crystal  system  theory  remark  energy relative to the polar o-phase (Pca2_1) [meV per formula unit]
tetragonal ZrO$_{2}$ (P42/nmc) with cation sites 6.25% occupied by Al and O sites 1.56% vacant for compensation and 1.56% vacant uncompensated  0 GPa, Zr$_{30}$Al$_{2}$O$_{62}$ quasirandom supercell, single configuration  r²SCAN+rVV10  this method missed its lab check  8.5
antipolar Pbca phase of Hf$_{0.5}$Zr$_{0.5}$O$_{2}$ with Pb substituted on 6.25% of the cation sites and 3.12% of the O sites vacant for charge compensation  0 GPa, Hf$_{15}$Zr$_{15}$Pb$_{2}$O$_{62}$ quasirandom supercell, single configuration  HSE06 on r²SCAN+rVV10 geometries  not checked against measurements  -10.4
Nd-doped m-ZrO$_{2}$ (P21/c), 6.25 cat% Nd, with 1.56% compensating O vacancies  0 GPa, Zr$_{30}$Nd$_{2}$O$_{63}$ quasirandom supercell, single configuration  r²SCAN  not checked against measurements  -28.4
monoclinic (P21/c) HfO2 with Si on 6.25% of the cation sites  stress-free, one quasi-random Hf30Si2O64 cell  r²SCAN+rVV10  not checked against measurements  -41.4
antipolar orthorhombic (Pbca) HfO2 with Al on 12.5% of the cation sites and Nb on 12.5% of the cation sites  stress-free, one quasi-random Hf24Al4Nb4O64 cell  GGA-PBEsol  not checked against measurements  17.4
P21/c Hf$_{0.5}$Zr$_{0.5}$O$_{2}$ co-doped with 6.25% Al and 3.12% Ge on the cation sublattice, charge-compensated by vacancies on 1.56% of O sites  0 GPa, Zr$_{15}$Hf$_{14}$Al$_{2}$GeO$_{63}$ quasirandom supercell, single configuration  HSE06 on r²SCAN+rVV10 geometries  not checked against measurements  -50.9
Ga,Ta co-doped antipolar orthorhombic Pbca ZrO$_{2}$ with 3.12% Ga and 3.12% Ta on the cation sites  0 GPa, Zr$_{30}$GaTaO$_{64}$ quasirandom supercell, single configuration  LDA  not checked against measurements  -10.1
antipolar Pbca phase of Hf$_{0.5}$Zr$_{0.5}$O$_{2}$ with Co substituted on 6.25% of the cation sites and 3.12% of the O sites vacant for charge compensation  0 GPa, Hf$_{15}$Zr$_{15}$Co$_{2}$O$_{62}$ quasirandom supercell, single configuration  HSE06 on r²SCAN+rVV10 geometries  not checked against measurements  -7.5
HfO$_{2}$ with the monoclinic P21/c structure and 3.12% cationic substitution by Si  0 GPa, Hf$_{31}$SiO$_{64}$ quasirandom supercell, single configuration  GGA-PBEsol  not checked against measurements  -58.6
ZrO$_{2}$, tetragonal, S.G. P42/nmc, cation sites 12.5% Sc and 12.5% Nb  0 GPa, Zr$_{24}$Sc$_{4}$Nb$_{4}$O$_{64}$ quasirandom supercell, single configuration  r²SCAN  the same calculation in r2SCAN+rVV10 missed its lab check  24.2
antipolar orthorhombic (Pbca) HfO2 with B on 12.5% of the cation sites and compensating vacancies on 3.12% of the O sites  stress-free, one quasi-random Hf28B4O62 cell  r²SCAN+rVV10  not checked against measurements  -13.1
Gd,Si-codoped t-ZrO$_{2}$ (P42/nmc) with 6.25% Gd and 3.12% Si on the cation sublattice and 1.56% of O sites vacant for charge compensation  0 GPa, Zr$_{29}$Gd$_{2}$SiO$_{63}$ quasirandom supercell, single configuration  HSE06 on r²SCAN+rVV10 geometries  the same calculation in r2SCAN+rVV10 missed its lab check  -27.2
Co-doped orthorhombic Pbcn HfO$_{2}$ with 3.12% of cation sites doped and charge-compensating O vacancies on 1.56% of O sites  0 GPa, Hf$_{31}$CoO$_{63}$ quasirandom supercell, single configuration  r²SCAN+rVV10  not checked against measurements  81.1
antipolar Pbca phase of ZrO$_{2}$ with Lu substituted on 6.25% of the cation sites and 1.56% of the O sites vacant for charge compensation  0 GPa, Zr$_{30}$Lu$_{2}$O$_{63}$ quasirandom supercell, single configuration  GGA-PBEsol  not checked against measurements  -7.4
monoclinic (P21/c) HfO2 with Dy on 12.5% of the cation sites and compensating vacancies on 3.12% of the O sites  stress-free, one quasi-random Hf28Dy4O62 cell  GGA-PBEsol  not checked against measurements  -32.6
tetragonal (P42/nmc) ZrO2 with Y on 18.8% of the cation sites and compensating vacancies on 4.69% of the O sites  stress-free, one quasi-random Zr26Y6O61 cell  GGA-PBEsol  the same calculation in r2SCAN+rVV10 missed its lab check; the polar phase is strongly distorted; a more distorted form of the stress-free polar phase is lower; nearer to cubic than to tetragonal  -69.2
tetragonal (P42/nmc) ZrO2 with Be on 6.25% of the cation sites and compensating vacancies on 3.12% of the O sites  stress-free, one quasi-random Zr30Be2O62 cell  HSE06 on r²SCAN+rVV10 geometries  the same calculation in r2SCAN+rVV10 missed its lab check  -28.7
non-polar orthorhombic HfO$_{2}$ (space group Pbcn) with substitutional molybdenum at 6.25% of cation sites and charge-compensating vacancies at 3.12% of cation sites  0 GPa, Hf$_{29}$Mo$_{2}$O$_{64}$ quasirandom supercell, single configuration  HSE06 on r²SCAN+rVV10 geometries  not checked against measurements  -10.7
Mn-doped m-ZrO$_{2}$ (P21/c), 9.38 cat% Mn, with 4.69% compensating O vacancies  0 GPa, Zr$_{29}$Mn$_{3}$O$_{61}$ quasirandom supercell, single configuration  HSE06 on r²SCAN+rVV10 geometries  not checked against measurements; a more distorted form of the stress-free polar phase is lower  -53.1
tetragonal (P42/nmc) ZrO2 with Ce on 12.5% of the cation sites, with the dopants filling adjacent cation planes in turn, normal to the polar phase's a axis  stress-free, Zr28Ce4O64 cell  GGA-PBEsol  the same calculation in r2SCAN+rVV10 missed its lab check  5.9
tetragonal (P42/nmc) HfO2 with V on 3.12% of the cation sites and N on 1.56% of the anion sites  stress-free, one quasi-random Hf31VO63N cell  LDA  the same calculation in r2SCAN+rVV10 missed its lab check; the tetragonal cell is distorted, and is tetragonal only on average  53.7
antipolar Pbca HfO$_{2}$ co-doped with 6.25% Y and 3.12% Ce on the cation sublattice and charge-compensated by 1.56% vacancies on the O sublattice  0 GPa, Hf$_{29}$Y$_{2}$CeO$_{63}$ quasirandom supercell, single configuration  GGA-PBEsol  not checked against measurements  -8.3
antipolar orthorhombic (Pbca) ZrO2 with Y on 6.25% of the cation sites, Ge on 3.12% of the cation sites and compensating vacancies on 1.56% of the O sites  stress-free, one quasi-random Zr29Y2GeO63 cell  HSE06 on r²SCAN+rVV10 geometries  not checked against measurements  1.8
antipolar orthorhombic (Pbca) ZrO2 with La on 6.25% of the cation sites and compensating vacancies on 1.56% of the O sites, with the dopants filling adjacent cation planes in turn, normal to the polar phase's b axis  no external stress, supercell composition Zr$_{30}$La$_{2}$O$_{63}$  r²SCAN  not checked against measurements  -7.9